Calculated properties

Fe1 Ni3(11-20) slab in R-3m, 3.7-Å-thick slab by HSE12s (remark: doubtful: the run may have ended in a false, metastable or unconverged electronic or spin state) -> density of states within about 0.2 eV of the Fermi level 0.163 states/eV per atom, spin polarisation near the Fermi level 31.25 %, largest spin moment on one atom 3.361 μB
Al2 In1 N1 P2(100) slab in Imm2, 7.5-Å-thick slab by r²SCAN -> ionization potential 5.79 eV
I2 Mg2 Se1 in R-3m by rev-vdW-DF2 -> hole mass (harmonic mean over directions) 0.557 m_e
Mg2 O5 W1 in Cmcm, substitutional N on the O site (3-fold site), 1 of 30 replaced by r2SCAN+D3(BJ)-ATM -> net spin moment of the cell 1 μB, largest spin moment on one atom 0.625 μB
Fr2NiCl6 in Fm-3m by r2SCAN+rVV10 -> energy of formation -1.49 eV per atom
scheelite LuVO4, substitutional Ge on the vanadium site, 1 of 4 replaced by r²SCAN -> net spin moment of the cell 1 μB, largest spin moment on one atom 0.128 μB
Fe2 Nb1 in Fd-3m, substitutional Zn on the Fe site, 1 of 16 replaced by GGA-PBEsol -> lattice constant a 6.716 Å, mean distance from the doped site to its 6 nearest neighbours 2.419 Å, change in volume per atom 1.257 %
Al6 Ti7 in R-3m, neutral Ti vacancy defect (16-fold site), 52-atom supercell, Ti-rich conditions by HSE (remark: doubtful: it includes the strain energy of another functional's geometry) -> defect formation energy 2.92 eV